According to DFT-PBEsol, LuAlO3 (LuAP) in P63/mmc has a volume of 11.3 Å³/atom. According to PBE+D3(BJ), MoSTe in R3m has a volume of 20.1 Å³/atom.